Computed values

amorphous In-Ga oxide (In:Ga = 3:1), O atom (bonded to 2 In and 1 Ga; 2.89 Å from the defect) (the higher in shift of 2 such) at an O vacancy holding one H (charge -1; as H on metal; the missing O was bonded to 1 In and 2 Ga; nearest metals Ga at 1.8 Å, In at 2.0 Å, Ga at 2.7 Å, Ga at 3.0 Å and Ga at 3.5 Å) by r2SCAN (remark: not checked against measurements; a learned potential made the glass; it may ionize in a larger cell; metals trap two of the electrons, and in HSE06 such forms are almost never as stable as charge +1; without the cell's charged background, about 0.2 eV higher per unit of positive charge; with the core hole its sign may differ) => initial-state O 1s binding-energy shift (relative to its element's mean in the defect-free film) -0.42 eV, initial-state O 1s binding-energy shift (relative to the same atom without the defect) -0.15 eV